DFT results

Q: What does PBE give for tetragonal YBa₂Cu₃O₆ (remark: doubtful)?
A: The density of states within about 0.4 eV of the Fermi level is 0.266 states/eV per atom.

Task: estimate the r²SCAN result for a Cd dopant on an Al site (next to 6 Al and 6 V) in titanium vanadium aluminum carbide (TiV₃Al₂C₂) [#156] (substitution level 1/8).
Answer: density of states within about 0.4 eV of the Fermi level 0.493 states/eV per atom